Calculated properties

DFT (PBEsol) run on InAl₃Sb₄ in P3m1 finished: lowest optical phonon at the zone centre (negative if imaginary) = 31.19 cm⁻¹
BEEF-vdW run on CuAu-ordered CuInS2 in P-4m2, -1% biaxial strain in the (001) plane finished: lowest optical phonon at the zone centre (negative if imaginary) = 62.08 cm⁻¹
DFT (PBEsol) run on CaHfIr in P4/nmm finished: lowest optical phonon at the zone centre (negative if imaginary) = 83.89 cm⁻¹
r2SCAN meta-GGA run on Sr₅CaAg₄Zn₂ in C2/m finished: lowest optical phonon at the zone centre (negative if imaginary) = 33.42 cm⁻¹
r2SCAN meta-GGA run on Al₃N₂P in P3m1 finished: lowest optical phonon at the zone centre (negative if imaginary) = 75.37 cm⁻¹
SevenNet-0 (machine-learned potential) run on AuFeO₂ in R-3m finished: lowest optical phonon at the zone centre (negative if imaginary) = 81.34 cm⁻¹
MACE-MPA-0 (machine-learned potential) run on SrPdAuSi₂ in I-4m2, +2.4% uniaxial deformation along [110] finished: lowest optical phonon at the zone centre (negative if imaginary) = 46.93 cm⁻¹
PET-OMat-S (machine-learned potential) run on YScAl₂N₄ in P4/mmm finished: lowest optical phonon at the zone centre (negative if imaginary) = -236.5 cm⁻¹